Computed values

Task: estimate the r2SCAN+rVV10 result for one CO molecule in densified amorphous SiO2 (at one cell's bottleneck, in a ring of 9 Si and 9 O atoms, centred 2.03 Å from the nearest atom of the undisturbed glass, closest contact C to O 2.32 Å, at the transition state) (remark: the glass is a bond-switching model).
Answer: ω_harm of the guest (highest mode, fixed host) 2130 cm^-1, 2nd highest harmonic eigenfrequency of the guest with the glass immobilised 400 cm^-1, 3rd highest harmonic frequency of the guest (host atoms fixed) 280 cm^-1, 4th highest harmonic frequency from the guest-only partial Hessian 210 cm^-1 and 5th highest harmonic frequency from the guest-only partial Hessian 150 cm^-1